Formula & Symmetry & Method & Result \\
\hline
rhombohedral TlYbS$_2$ & R$\bar{3}$m, No. 166 & r²SCAN & net magnetization 0.00 Bohr magnetons per atom \\
PrCuSn & P63/mmc & r²SCAN & unscreened Drude plasma frequency ħω_p 2.65 eV; smallest principal Drude plasma energy ħω_p 1.77 eV; lowest bulk plasmon energy 12.94 eV; −ε′/ε″ (633 nm) 0.05; percentage of solar radiation absorbed by an opaque slab 50 %; daylight transmittance of a 10 nm film 42 % \\
CoIrF6 & R-3 & r2SCAN+U & linear pressure coefficient of E$_g$ -19.3 meV/GPa; theoretical slope of E$_g$ versus the natural logarithm of volume 0.69 eV; theoretical slope of the minimum direct gap vs. ln(V/V$_0$) 0.40 eV; d ln μ/d ln V of the magnetic moment μ 0.06; inverse volume compressibility 35.5 GPa \\
monoclinic LaYIn$_2$Se$_4$ & P2/m, No. 10 & r2SCAN+rVV10 & cell volume per atom 29.6 Å^3/atom \\
BaAuAl3 & I4mm & r²SCAN & E$_f$ -0.50 eV atom⁻¹ \\
Sc3CuIn3Si2 & P-62m & r²SCAN & optical absorption per unit volume of a small spherical particle in water between 400 and 700 nm 12 μm²/μm³; optical absorption per unit volume of a small spherical particle in water between 700 and 1350 nm 4.0 μm²/μm³ \\
hexagonal TeO$_3$ & P6$_3$22, No. 182 & r²SCAN & Te 5s electron count per atom (filled states) 0.7; normalized first moment of the occupied Te 5s projected density of states about the VBM -10.22 eV; Te 5p electron count per atom (filled states) 1.3; normalized first moment of the occupied Te 5p projected density of states about the VBM -5.99 eV; O 2p electron count per atom (filled states) 5.0; normalized first moment of the occupied O 2p projected density of states about the VBM -2.38 eV \\
tetragonal Y$_2$MgSe$_4$ & I$\bar{4}$2d, No. 122 & r²SCAN & effective mass of electrons 0.88 m₀ \\